{"compound": "K2MnBr6", "space_group": "#14", "method": "r²SCAN+U+rVV10", "saturation magnetic polarisation J_s [T]": 0.13}
{"compound": "Fe5V14O32", "space_group": "#1", "method": "r²SCAN+U", "saturation magnetic polarisation J_s [T]": 0.21, "spin polarization at E_F [%]": -3}
{"compound": "K4(O2)6Br", "space_group": "#204", "method": "r2SCAN", "saturation magnetic polarisation J_s [T]": 0.039}
{"compound": "EuBe2(BO3)2", "space_group": "#70", "method": "r2SCAN", "saturation magnetic polarisation J_s [T]": 0.73}
{"compound": "CuNiFeF6", "space_group": "#102", "method": "r²SCAN+U", "saturation magnetic polarisation J_s [T]": 0.34}
{"compound": "CsK2Mo3F12", "space_group": "#166", "method": "r²SCAN+U", "saturation magnetic polarisation J_s [T]": 0.10}
{"compound": "La5In2Bi2", "space_group": "#64", "method": "r²SCAN+rVV10", "saturation magnetic polarisation J_s [T]": 0.037, "spin polarization at E_F [%]": 77}
{"compound": "Rb6MnP4", "space_group": "#186", "method": "r²SCAN+rVV10", "saturation magnetic polarisation J_s [T]": 0.031, "spin polarization at E_F [%]": 100}